* NpFe2K2O6 (Cm): r2SCAN+U E_hull 109 meV/atom, crystal density 5.26 g/cm³, formation energy E_f calculated with spin–orbit coupling (SOC) -2.259 eV per atom
* Mn3Ni9Ga3Al (Pm-3m): r2SCAN meta-GGA free-carrier plasma frequency 5.14 eV, √⟨v_F²⟩ 4.26 ×10⁵ m/s, ρ_0λ product 11.0 ×10⁻¹⁶ Ω m², current spin polarisation P 74 %